Computed values

| formula | space group | case | theory | remark | result | expt. |
|---|---|---|---|---|---|---|
| monoclinic InSe | - | two-dimensional (2D) nanosheet, 2-layer | rev-vdW-DF2 | - | cleavage energy Ecl 0.41 J m-2 | - |
| ordered BiSbS0.5Te2.5 | Cm | neutral Sb-site vacancy (VSb) (site 1 of 2), 30 atoms per supercell, pure elements as reference | rVV10 | - | E_f 2.20 eV | - |
| Mg4OSb2 | I4/mmm | - | HSEsol | - | calculated minimum direct energy gap 1.460 eV | - |
| Sb2SeTe2 | R3m | two-dimensional (2D) nanosheet, layer number N = 1 | rev-vdW-DF2 | doubtful | CBM depth below vacuum 4.33 eV | - |
| ClOY | P4/nmm | - | PBE0@PBE | - | calculated largest spacing between adjacent energy levels near the Fermi level 7.181 eV; calculated occupied-unoccupied gap 7.181 eV | - |
| CrMnTe2 | P-3m1 | (11-20) surface, 6.3 Å film | PET-OMat-S (machine-learned potential) | - | surface formation energy 0.51 J m-2 | - |
| t-O2Zr | - | (1 0 0)-oriented surface, slab thickness = 10.8 Å | PBEsol | - | CBM depth below vacuum 2.35 eV | O2Zr (phase not stated): electron affinity 2.5 eV |
| AsBiSe2Te | R3m | two-dimensional (2D) nanosheet, 2-layer | HSE06@PBE | doubtful | CBM depth below vacuum 4.69 eV | - |
| ordered W0.5Mo0.5N | I4mm | - | PET-OMat-S (machine-learned potential) | - | lowest Γ-point phonon frequency excluding acoustic modes (imaginary reported as negative) 90.91 1/cm | - |
| ordered Ga0.5Al0.5InO3 | Cm | - | PBE | doubtful: the cell and its end members may not have kept one structure | ΔH_mix relative to GaAl3O6 (Cm) and GaIn3O6 (Cm) 61.33 meV atom⁻¹ | - |
| hexagonal MoTe2 | - | - | r2SCAN+rVV10 | - | calculated VBM–CBM gap 0.87 eV | band gap 1.0 eV (indirect, bulk) |
| ordered Cd0.2Mg0.4Zn0.4Te | Pm | - | PBE+D3 | doubtful: it includes the strain energy of another functional's geometry | enthalpy of formation -0.57 eV atom⁻¹ | - |
| tetragonal O3PbTi | - | neutral O-site vacancy (VO) (2-fold site), biaxially strained by +0.5% in the (001) plane, cell of 30 atoms | PBE | - | calculated largest spacing between adjacent energy levels near the Fermi level 0.949 eV; calculated occupied-unoccupied gap 0.620 eV | - |
| fcc H2Sc | - | - | SCAN | - | electronic density of states near the Fermi level (within about 0.4 eV) 0.218 states/eV per atom | - |
| MgZnO2 | R-3m | neutral Mg vacancy, under -1.5% of biaxial strain in the (0001) plane ({111} on the underlying cubic axes), 28-atom cell | r2SCAN+D4 | - | M_tot per cell 2 μB; highest spin moment of any atom 0.182 μB | - |
| Ge2BiSbTe5 | Cm | (010) surface, 9.1 Å film | LDA | doubtful: the cell's symmetry or starting geometry may have kept it from a lower structure | CBM depth below vacuum 4.71 eV | - |
| AlAsGa2Sb2 | Imm2 | (1 0 0)-oriented surface, slab thickness = 8.5 Å | HSE06 | - | CBM depth below vacuum 3.86 eV | - |
| Al3Ga3N5P | P3m1 | Mg substitutional on Al (MgAl) (site 2 of 3), on 1 of 9 sublattice sites | PBEsol | - | energy of substitution 0.58 eV | - |
| ordered In0.25Ga0.25Al0.5Sb | R3m | (11-20)-oriented surface, slab thickness = 8.8 Å | PET-MAD-S 1.6 (machine-learned potential) | - | surface formation energy 0.56 J m-2 | - |
| GaIn4La3 | I4/mcm | - | PET-OMAD-S (machine-learned potential) | - | enthalpy of formation -0.51 eV atom⁻¹ | - |
| CuAu-type BiNa | - | - | PET-OMAD-S (machine-learned potential) | - | enthalpy of formation -0.32 eV atom⁻¹ | formation enthalpy -15.6 kcal/mol (298 K) |
| O6PbSrTiZr | I-4 | - | PBEsol | doubtful: it includes the strain energy of another functional's geometry | enthalpy of formation -2.86 eV atom⁻¹ | - |
| As3Bi2Br3In2 | - | neutral Br-site vacancy (VBr) (site 3 of 3) in a sheet, 20 atoms per supercell, pure elements as reference | LDA | doubtful: it includes the strain energy of another functional's geometry | E_f 1.84 eV | - |
| WMo3N4 | P-3m1 | - | LDA | - | electronic density of states near the Fermi level (within about 0.4 eV) 0.383 states/eV per atom | - |
| MoCoSi | - | (110) film, about 8 Å thick (on the ordered crystal's own axes) | PBE | - | a-axis lattice constant 3.922 Å; b 5.546 Å; mean nearest-neighbour (NN) spacing 2.322 Å; z_max − z_min of the atomic positions 6.095 Å | - |
| AlGa5N6 | P31m | (10-10)-oriented surface, slab thickness = 4.8 Å | HSE06@PBE | - | ionization potential 6.40 eV | - |
| LaNiZn | P-62m | (10-10) surface, 12.6 Å film | PBE | - | workfunction 2.72 eV | - |
| HfSe4V | C2/m | two-dimensional (2D) nanosheet, 2-layer | rev-vdW-DF2 | - | workfunction 5.59 eV | - |
| NiPt | R-3m | (10-10)-oriented surface, slab thickness = 3.9 Å | PET-OMat-S (machine-learned potential) | - | surface formation energy 1.94 J m-2 | - |
| MgCdTe2 | P3m1 | (11-20) surface, 6.9 Å film | PBE+D4 | doubtful: it includes the strain energy of another functional's geometry | surface formation energy 0.40 J m-2 | - |
| GeSi2C2Sn | I-4m2 | As substituting for Sn, 1 in 5 | PBE | - | electronic density of states near the Fermi level (within about 0.4 eV) 0.130 states/eV per atom | - |
| 2H-SnS2 | P-3m1 | sheet, 1 layer | LDA | - | calculated VBM–CBM gap 1.40 eV | SnS2 (P-3m1): band gap 2.27 eV (monolayer) |